r2SCAN gives CuZn4 (space group P3m1) an E_form of 0.0 eV/atom. RPBE gives the (001) surface of LaNiAl (space group C2/m) (remark: on (001), nearest to Al) a RPBE activation energy for N₂* dissociation of 0.06 eV and a dissociative chemisorption energy of N₂ with fragments on neighbouring sites at the RPBE level of -2.39 eV. VASP (PBE-TS) predicts that zeolitic AlPO₄ (IZA code LAU) under 3 bar at 380 K (5% Cl₂, balance N₂, regeneration at 0.02 bar) has a cyclic adsorption capacity of 0.460 mmol/g. r2SCAN gives a (001) slab of Ba₂Pt₂H (space group Immm) an E_vac − EF of 1.9 eV. r2SCAN gives X2-Sc₂SiO₅ a volume of 12 Å^3/atom. r2SCAN predicts that a (100) slab of rock-salt ThAs has a surface energy σ of 0.9 J m⁻². PBE gives VPS (space group Immm) a net magnetization of 0.2 Bohr magnetons per atom. PBE predicts that a (001) slab of Hf₂Pd (space group I4/mmm) has a surface energy σ of 1.6 J m⁻². VASP (PBEsol with hybrid band edges) predicts that a crystal of WSe₂ with niobium doping of 10^20.52 per cm³, thermally annealed at 1050 °C following 1075 °C growth at anion share 0.65 under hydrogen at 10^0 bar has a log10 of the p-type carrier density in 1/cm³ of 20.52, an acceptor ionization energy of 0.139 eV, a log10 of the solubility limit in cm⁻³ of 20.91 and a solute supersaturation Δμ of -0.219 eV. linear response in LDA predicts that CuZnS2 (space group P-4m2) has a maximum Stoner factor of 0.40. RPBE against the same mixture gives LuCCl (space group C2/m) (compare: mixture) an energy above the competing-phase mixture (RPBE) of 101 meV atom⁻¹. r2SCAN gives LaRh₃Ge (space group P4mm) an E_form of -0.7 eV/atom. r2SCAN gives a (001) slab of BaPtZn (space group P4/nmm) a surface energy σ of 0.3 J m⁻². HSE06 defect energies with mass action gives MoS₂ doped to 10^19.78 cm⁻³ with niobium and grown at 400 °C with the anion chemical potential a fraction 0.3 of the way from the anion-poor to the anion-rich limit (remark: in holes, at the solubility limit) a common logarithm of the doping limit per cubic centimetre of 18.34. r2SCAN gives GdCo₂Ge₂ (space group I4/mmm) a crystal density of 8.88 g/cc, an energy above the lowest-energy combination of other phases of 11 meV atom⁻¹, a cohesive energy of 4.77 eV/atom and a DOS(EF) of 0.49 per eV per atom. r²SCAN+rVV10 predicts that a (100) slab of Pb₅Mg₂O₁₂ (space group C2/m) has a surface energy σ of 0.5 J m⁻². r2SCAN gives Ca₂SiO₄ (space group Fddd) a net magnetization of 0.0 Bohr magnetons per atom. r2SCAN gives Ho2LuNi2 (space group C2/m) a volume of 21 Å^3/atom. PBE predicts that RhCu₄Zn (space group Cmmm) has an E_form of -0.1 eV/atom. Our DFT code (LDA) predicts that Al on H-passivated 2-atomic-layer AlP on GaP(110) has an electron SBH of 1.60 eV, a midgap state density (log10) of 13.25 per eV and cm² and an ideal work of separation of 0.926 J m⁻². PBE gives MnP-type MoAs a volume of 16 Å^3/atom. r2SCAN gives In₂Ge₃Te₃O₁₈ (space group P3̄c1) an E_form of -1.4 eV/atom. r2SCAN predicts that CdP₂O₆ (space group C2/c) has a crystal density of 3.66 g/cc, an energy above the lowest-energy combination of other phases of 7 meV atom⁻¹ and a cohesive energy of 4.93 eV/atom. In the lab, CdP2O6 (orthorhombic, P212121) shows a density of 3.88 g/cm³ (X-ray diffraction). HSE06 gives BaBe₂Si₂O₇ (space group Pmn2₁) a calculated minimum direct energy gap of 7.98 eV.